amorphous Si3N4 with 4.3 F and 4.3 NH per nm², etch step (*N)3SiF + FNO(g) → (*N)2SiF2 + *N(NO) (FNO breaking the Si-N back bond), at the Si that starts bonded to F at 1.58, N at 1.73, N at 1.77 and N at 1.80 Å, whose 1.77 Å bond breaks, 1.16 nm² cell; r²SCAN+rVV10 (remark: its edge-sharing tetrahedra may be unusually reactive; one patch of a glass that a learned potential made; one site of one small amorphous model; the surface is metastable, as it has a lower form); length of the new Si-F bond in the product 1.57 Å; length of the new N-N bond in the product 1.36 Å